DFT results

- a single N adatom on monolayer MoS2: r2SCAN+rVV10 shortest adatom–S bond length at the saddle point of the hop with the lowest activation energy 1.72 angstrom, vertical distance above the clean surface's outermost atom at the saddle of the minimum-barrier hop 1.15 angstrom, net Bader charge at the saddle point of the lowest-energy hopping path -0.80 e, magnitude of the Hirshfeld atomic spin population N↑ − N↓ of the adatom at the easiest hop's saddle point 0.24 μB
- lone Ni adatom on an octahedrally coordinated (1T) HfS2 monolayer: r2SCAN+rVV10 nearest-neighbour distance to S at the preferred adsorption site 2.16 angstrom, adatom z coordinate at its ground-state site, with the clean surface's topmost atom at z = 0 0.34 angstrom, Bader charge at the most stable site 0.24 e, abs(ms) of the adatom from Hirshfeld partitioning, lowest-energy adsorption site 0.00 μB
- one Co adatom on 0.25 ML S/Ru(0001): r2SCAN+rVV10 (remark: the added element's arrangement is assumed) nearest-neighbour distance to S at the preferred adsorption site 2.20 angstrom, adatom z coordinate at its ground-state site, with the clean surface's topmost atom at z = 0 0.30 angstrom, Bader charge at the most stable site 0.60 e, abs(ms) of the adatom from Hirshfeld partitioning, lowest-energy adsorption site 1.97 μB
- a single Cu adatom on Ir(111) with a quarter monolayer of S: r2SCAN+rVV10 (remark: the added element's arrangement is assumed) shortest adatom–S bond length at the saddle point of the hop with the lowest activation energy 2.20 angstrom, vertical distance above the clean surface's outermost atom at the saddle of the minimum-barrier hop 0.36 angstrom, net Bader charge at the saddle point of the lowest-energy hopping path 0.43 e, magnitude of the Hirshfeld atomic spin population N↑ − N↓ of the adatom at the easiest hop's saddle point 0.00 μB
- lone Co adatom on an octahedrally coordinated (1T) SnS2 monolayer: r2SCAN+rVV10 nearest-neighbour distance to S at the preferred adsorption site 2.18 angstrom, adatom z coordinate at its ground-state site, with the clean surface's topmost atom at z = 0 0.05 angstrom, Bader charge at the most stable site 0.49 e, abs(ms) of the adatom from Hirshfeld partitioning, lowest-energy adsorption site 1.20 μB